Simulation summary

PBEsol predicts that a (110) slab of NaLaO₂ (sodium lanthanum oxide) (about 8 Å thick, with Lu for the outermost La) has a calculated band gap of 2.10 eV. optB88-vdW+U gives orthorhombic TiTa₂HfO₈ in #35 a calculated band gap of 0.00 eV. LDA gives the orthorhombic PdCo (100) surface in #59 (9.2 Å film) a calculated band gap of 0.00 eV. Experimentally, bulk Pd0.5Co0.5 (alloy) has a band gap of 0 eV (metallic, no gap). HSE06@PBE predicts that wulfenite (lead(II) molybdate) has a calculated band gap of 3.81 eV.